Ga$_2$AlPSb$_2$ (space group P3m1), Se replacing Sb (next to 1 Al and 3 Ga), 1 out of 8 / SCAN / density of states within about 0.4 eV of the Fermi energy: 0.166 states/eV per atom
Cu$_3$SSe$_2$ (space group Cmcm), Cl replacing Se, 1 out of 12 / PBE+D3(BJ) / density of states within about 0.4 eV of the Fermi energy: 0.444 states/eV per atom